Calculations on Si-H bond breaking by aqueous OH⁻ etchant on silicon (SiH(SiH3)2-H cluster model) (4 further explicit waters, etchant at 1 mol/L, associative path) with LC-ωPBE-D3(BJ)/SMD//B3LYP-D4 (remark: this method missed its lab check; in ωB97M-V/SMD it lies below a neighboring minimum, so is no barrier from that side) yield a Gibbs free energy of TS3 (H transfer) relative to the separated reactants at 25 °C of 60.5 kJ mol⁻¹.
With ωB97M-V/SMD//B3LYP-D4, we obtain for the aqueous cleavage of the Si-O bond of SiF3-OSi(CH3)3 (a cluster model of a silylated oxide or low-k film) by H3PO4 (3 further explicit waters, etchant at 1 mol/L, associative path) (remark: this method missed its lab check; in ωB97M-V/SMD it lies below a neighboring minimum, so is no barrier from that side) a Gibbs free energy of TS3 (H transfer) relative to the separated reactants at 25 °C of 24.4 kJ mol⁻¹.
With r2SCAN-D4/SMD//B3LYP-D4, we obtain for the aqueous cleavage of the Si-O bond of SiH2(OSiH3)-OSiH3 (a cluster model of hydrogen silsesquioxane) by H3PO4 (3 further explicit waters, etchant at 1 mol/L, associative path) (remark: this method missed its lab check; in ωB97M-V/SMD it lies below a neighboring minimum, so is no barrier from that side) a Gibbs energy ΔG of the Si–O bond-breaking transition state TS3 at 25 °C referenced to infinitely separated reactants of 55.5 kJ mol⁻¹.
With PBE0-D3(BJ)/SMD//B3LYP-D4, we obtain for H3PO4-promoted Si–O bond cleavage by water in the tin silicate cluster Si(OH)3-OSn(OH)3 in aqueous solution (3 further explicit waters, etchant at 1 mol/L, associative path) (remark: this method missed its lab check; in ωB97M-V/SMD it lies below a neighboring minimum, so is no barrier from that side; includes the metal's uptake of water; the metal may hold too few waters; forms with a further bridge, which can be much lower, were left out) a Gibbs free energy of TS3 (H transfer) relative to the separated reactants at 25 °C of 13.1 kJ mol⁻¹.
Calculations on the H3O⁺-assisted cleavage of the Si–N bond of SiF3-NHSiH3 (a Si3N4 model cluster) by HF in water (3 further explicit waters, etchant at 1 mol/L, its parts already together, associative path) with LC-ωPBE-D3(BJ)/SMD//B3LYP-D4 (remark: this method missed its lab check; no saddle was found, so a constrained structure stands in for it) yield a Gibbs energy ΔG of the Si–N bond-breaking transition state TS3 at 25 °C referenced to infinitely separated reactants of 18.5 kJ mol⁻¹.
Calculations on the aqueous cleavage of the Si-Si bond of SiH2(OH)-Si(OH)3 (a cluster model of silicon) by HF (3 further explicit waters, etchant at 1 mol/L, associative path) with DLPNO-CCSD(T)/CBS//B3LYP-D4 plus ωB97M-V/SMD solvation (remark: this method missed its lab check; in ωB97M-V/SMD it lies below a neighboring minimum, so is no barrier from that side) yield a free energy of the third transition state (3 hydrogen transfers) relative to the isolated reactants at 25 °C of 82.8 kJ mol⁻¹.
Calculations on Si–N bond cleavage in the silicon oxynitride cluster model Si(NHSiH3)(OSiH3)(OH)-NHSiH3 by HF2⁻ in aqueous solution (3 further explicit waters, etchant at 1 mol/L, associative path) with ωB97M-V/C-PCM//B3LYP-D4 (remark: this method missed its lab check) yield a Gibbs energy ΔG of the Si–N bond-breaking transition state TS3 at 25 °C referenced to infinitely separated reactants of 16.4 kJ mol⁻¹ and a G(product complex) − G(separated reactants) at 25 °C of -26.8 kJ mol⁻¹.
Calculations on the reaction of H3PO4 with SiF3–OSi(OH)3 (model compound for SiO2) that cleaves the Si–O linkage in aqueous solution (3 further explicit waters, etchant at 1 mol/L, associative path) with ωB97M-V/C-PCM//B3LYP-D4 (remark: this method missed its lab check; in ωB97M-V/SMD it lies below a neighboring minimum, so is no barrier from that side) yield a Gibbs free energy of TS3 (H transfer) relative to the separated reactants at 25 °C of 17.9 kJ mol⁻¹.